First-principles data

* NiRbPF<sub>6</sub> in P3: HSE (remark: without LO-TO splitting) highest Γ-point phonon frequency 841 cm⁻¹
* ordered W<sub>1.5</sub>Mo<sub>1.5</sub>Pt in P-4m2: GGA-PBEsol mean density of states in a window of roughly ±0.2 eV centred on E<sub>F</sub> 0.796 states/eV per atom, Hill shear modulus 130.4 GPa, modulus of elasticity (Hill average) 342.3 GPa, stiffness matrix element C11 404.1 GPa, stiffness matrix element C12 251.4 GPa, stiffness matrix element C13 257.1 GPa
* YTeI in P4/nmm: GGA-PBEsol stiffness matrix element C13 32.86 GPa, stiffness matrix element C33 111.4 GPa, stiffness matrix element C44 0.45 GPa, Poisson's ratio (Hill) 0.424
* AlB<sub>4</sub>N<sub>5</sub> in Imm2, under 12 GPa: r²SCAN (remark: without LO-TO splitting) highest Γ-point phonon frequency 1197 cm⁻¹